First-principles data

* β-Si3N4 (P63/m, No. 176), neutral nitrogen vacancy defect (site 1 of 2), 28 atoms per supercell: DFT (LDA) net spin moment of the cell 1 μB, largest spin moment on one atom 0.259 μB
* titanium tantalum silicide TiTaSi2 (Immm, No. 71), (100) surface plane, t_film = 5.3 Å: DFT-PBE (remark: doubtful: it includes the strain energy of another functional's geometry) surface energy 2.0 J/m²
* ordered As2Se0.5S2.5, 2D sheet: DFT-PBEsol hole mass (harmonic mean over directions) 0.520 m_e, energy of mixing from As2Se3 and As2S3 as such sheets -5.565 meV/atom
* IrPtAu2 (P-6m2), (11-20) surface, 4.1 Å film: DFT (LDA) mean distance to the nearest neighbour 2.586 Å, distance between the film's outermost nuclei 2.798 Å, shortest distance between two atoms 2.378 Å
* wurtzite GaN(10-10) slab, t_film = 8.4 Å: DFT-PBE ionization potential 5.7 eV [lab value: GaN (P63mc): ionisation energy = 7.5 eV (p-type; sum of electron affinity and band gap)]
* ordered Mg0.5Zn0.5O (P3m1, No. 156), aluminum incorporated on the zinc sublattice (site 2 of 2), site fraction 1/8: DFT (r2SCAN) substitution energy -2.3 eV
* ordered GeS0.5Te0.5 (Cm, No. 8), neutral antisite tellurium on the sulfur sublattice (site 1 of 2), 32 atoms per supercell: DFT-PBEsol mean outward shift of the defect site's first shell of neighbours 0.199 Å, largest shift of a host atom 0.223 Å
* zirconium titanium nickel arsenide ZrTiNi8As4 (Cmmm, No. 65): DFT-PBEsol energy of formation -0.5 eV per atom
* yttrium scandium nitride Y2Sc3N5, thin (100)-oriented layer, ~10 Å slab cut parallel to the {211} planes of the cubic parent structure: DFT-PBE electron affinity 2.8 eV
* Ga2AlP2As (P3m1, No. 156): MACE-MPA-0 (machine-learned potential) energy of formation -0.5 eV per atom
* LaSbO4 (Pbcn, No. 60): DFT (r2SCAN) volume 15 Å³ per atom
* Bi2S3 (R-3m), sheet, 3 layers: r2SCAN+D3(BJ) cleavage energy 0.3 J/m²
* In3AlGa2N6 (Cm): DFT (r2SCAN) (remark: doubtful: it includes the strain energy of another functional's geometry) energy of mixing from InGaN2 and InAlN2 in the Cm structure 6.029 meV/atom
* Hf4C3N (Pm-3m, No. 221): LDA+SOC density of states within about 0.4 eV of the Fermi level 0.186 states/eV per atom
* Li2Be2GeS (P4mm, No. 99), neutral antisite beryllium on the germanium sublattice, 24-atom supercell, referenced to the pure elements: SevenNet-0+D3(BJ) (machine-learned potential) defect formation energy 1.7 eV
* Cd3Se2Te(10-10) slab (P63mc, No. 186), t_film = 11.4 Å: DFT (r2SCAN) mean distance to the nearest neighbour 2.654 Å, distance between the film's outermost nuclei 9.918 Å, shortest distance between two atoms 2.531 Å